We ran r²SCAN on an O atom (bonded to 2 In, 1 Ga and 1 Zn; 3.06 Å from the defect) at an O vacancy (charge +2; the missing O was bonded to 2 In and 1 Ga; nearest metals In at 2.1 Å, In at 2.5 Å, Ga at 2.6 Å, Ga at 3.2 Å and Zn at 3.6 Å) in amorphous InGaZnO4 of low density (5.53 g/cm³) (remark: not checked against measurements; a learned potential made the glass; includes a lasting rearrangement of the glass; without the cell's charged background, about 0.2 eV higher per unit of positive charge; with the core hole its sign may differ) and found that its initial-state oxygen 1s core-electron binding energy minus its mean value in the film without defects is 0.47 eV and its O 1s binding energy shift without final-state effects, relative to the same atom in the absence of the defect is -0.02 eV.
When an O atom (neighbours Ga at 1.97 Å (which has 3 O), Ga at 1.98 Å (6 O), In at 2.08 Å (5 O), Ga at 2.28 Å (5 O); 2.54 Å from the defect) at an O vacancy holding two H (charge 0; as two H on metals; the missing O was bonded to 1 In and 2 Ga; nearest metals Ga at 1.9 Å, Ga at 2.0 Å, In at 2.2 Å, In at 3.5 Å and Ga at 3.7 Å) in amorphous In-Ga oxide (In:Ga = 1:1) is calculated with r²SCAN (remark: not checked against measurements; a learned potential made the glass; with the core hole its sign may differ), the initial-state oxygen 1s core-electron binding energy minus its mean value in the film without defects is 0.45 eV and the O 1s binding energy shift without final-state effects, relative to the same atom in the absence of the defect is 0.17 eV.